Calculated properties

ZrSiO4 in I41/amd, N on O's site next to a vacancy of O, charge 0, spin 1/2, about Cs symmetry, nucleus: Zr with 1 N at 2.11 Å and 7 O at 2.14 to 2.34 Å, 3.55 Å from the atom with the most spin
functional: r2SCAN on HSE06 geometries
remark: this charge is never the stable one; the isotropic part is numerically unsure by about 3 MHz; the isotropic part lacks core polarization; in a test radical the isotropic part was over 25% off the all-electron value
isotropic component of the ⁹¹Zr hyperfine tensor: -37.2 MHz

monoclinic hafnium(IV) oxide, Ta_Hf-Zr_Hf, charge -1, spin 1, about C1 symmetry, nucleus: Zr with 7 O at 2.06 to 2.29 Å, part of the defect, 3.33 Å from the atom with the most spin
functional: r2SCAN on HSE06 geometries
remark: hardly checked against measurements for such a metal; the isotropic part is numerically unsure by about 3 MHz; the isotropic part lacks core polarization; in a test radical the isotropic part was over 25% off the all-electron value
isotropic component of the ⁹¹Zr hyperfine tensor: 5.55 MHz

monoclinic zirconium(IV) oxide, Sr_Zr-Ta_Zr, charge 0, spin 1/2, about C1 symmetry, nucleus: Zr with 7 O at 2.03 to 2.47 Å, 2.04 Å from the atom with the most spin
functional: r2SCAN on HSE06 geometries
remark: this charge is never the stable one; the isotropic part is numerically unsure by about 3 MHz; the isotropic part lacks core polarization; in a test radical the isotropic part was over 25% off the all-electron value
isotropic component of the ⁹¹Zr hyperfine tensor: 12.3 MHz

ordered Hf0.5Zr0.5O2 in Pc, Ti_Hf-H_i, polar orthorhombic phase, Hf and Zr in alternate (001) planes, charge 0, spin 1/2, about C1 symmetry, nucleus: Zr with 7 O at 2.04 to 2.26 Å, 3.33 Å from the atom with the most spin
functional: HSE
remark: hardly checked against measurements for such a metal; the isotropic part is numerically unsure by about 3 MHz; the isotropic part lacks core polarization
isotropic component of the ⁹¹Zr hyperfine tensor: -4.46 MHz